Computed values

compound & system & theory & remark & result \\
\hline
gas-phase reaction AlHMe2 → AlMe + CH4 & - & PBE0-D3(BJ) & not checked against measurements & reaction enthalpy at 298 K 105.9 kJ mol⁻¹; reaction entropy at 298 K and 1 bar 110 J/(mol K) \\
pristine Mo(110) & reaction MoOCl4 → MoOCl3* + Cl* at a full inhibitor layer of butanethiol (bound by BuSH → C4H9S* + ½ H2; 5.9 per nm²), less one molecule per cell,, 1.54 nm² supercell, gas pressure 10 Pa & transition-state theory on rev-vdW-DF2//r2SCAN+rVV10 & not checked against measurements; an unconfirmed saddle; the inhibitors move aside, over an unknown barrier; with estimated vibrations & log10 of the reverse rate constant in s⁻¹ at 400 °C 12.2 \\